First-principles data

r2SCAN predicts that tetragonal SrIrSn₅ in P4/mmm, tetragonal has an average Sr Bader charge of 1.32 e, an average Ir Bader charge of -1.25 e and an average Sn Bader charge of -0.01 e.
r2SCAN gives orthorhombic Hf₄C₂Sb in Cmcm, orthorhombic an average Hf Bader charge of 1.54 e, an average C Bader charge of -2.25 e and an average Sb Bader charge of -1.64 e.
r²SCAN+rVV10 predicts that monoclinic Rb₂TlLaBr₆ in P2₁/c, monoclinic has an average Rb Bader charge of 0.86 e, an average Tl Bader charge of 0.69 e, an average La Bader charge of 2.01 e and an average Br Bader charge of -0.73 e.
r2SCAN gives cubic Pd₃Cu₃B in Fd3̄m, cubic an average Pd Bader charge of -0.17 e, an average Cu Bader charge of 0.11 e and an average B Bader charge of 0.20 e.
r2SCAN gives tetragonal Sc₂MoNi₉ in P4/mmm, tetragonal an average Sc Bader charge of 1.51 e, an average Mo Bader charge of 0.76 e and an average Ni Bader charge of -0.42 e.
r²SCAN+U+rVV10 predicts that monoclinic Li₄VI₆F in Cm, monoclinic has an average Li Bader charge of 0.91 e, an average V Bader charge of 1.45 e, an average I Bader charge of -0.69 e and an average F Bader charge of -0.96 e.
r²SCAN+U predicts that Eu2Co(SO4)2(TeO3)2 in P-1 has an average Eu Bader charge of 2.17 e, an average Co Bader charge of 1.50 e, an average Te Bader charge of 2.40 e, an average S Bader charge of 4.09 e and an average O Bader charge of -1.34 e.
r²SCAN+rVV10 predicts that Ho4OsBr4 in C2/c has an average Ho Bader charge of 1.53 e, an average Os Bader charge of -2.98 e and an average Br Bader charge of -0.79 e.
r2SCAN gives monoclinic Ni₂GeS₃ in Cc, monoclinic an average Ni Bader charge of 0.50 e, an average Ge Bader charge of 1.15 e and an average S Bader charge of -0.72 e.
r2SCAN predicts that orthorhombic CrMn₂Co₃ in Cmmm, orthorhombic has an average Cr Bader charge of 0.64 e, an average Mn Bader charge of 0.47 e and an average Co Bader charge of -0.53 e.
r2SCAN gives Ba2Pd2In3 in C2/m an average Ba Bader charge of 1.17 e, an average Pd Bader charge of -0.94 e and an average In Bader charge of -0.15 e.
r2SCAN gives tetragonal Fe₂Pt₃Au in P4/mmm, tetragonal an average Fe Bader charge of 0.84 e, an average Pt Bader charge of -0.56 e and an average Au Bader charge of -0.01 e.